First-principles data

compound  space group  system  functional  remark  result
wurtzite aluminum nitride  P6_3mc  Mn_Al, charge 0, spin 2, about C3v symmetry, nucleus: Mn with 4 N at 1.91 to 1.99 Å, part of the defect and with the most spin  DFT-HSE06  not checked against measurements  ⁵⁵Mn quadrupole coupling constant CQ 120 MHz; EFG asymmetry parameter η 0.00
HZO  Pc  Mn_Hf, polar orthorhombic phase, Hf and Zr in alternate (001) planes, charge 0, spin 3/2, about C1 symmetry, nucleus: Mn with 6 O at 1.85 to 2.06 Å, part of the defect and with the most spin  r2SCAN on HSE06 geometries  not checked against measurements  ⁵⁵Mn quadrupole coupling constant CQ 10.5 MHz
wurtzite gallium nitride  -  Mn_Ga–B_Ga center, charge +1, spin 3/2, about C1 symmetry, nucleus: Mn with 4 N at 1.87 to 1.94 Å, part of the defect and with the most spin  r2SCAN on HSE06 geometries  not checked against measurements  ⁵⁵Mn quadrupole coupling constant CQ -71.6 MHz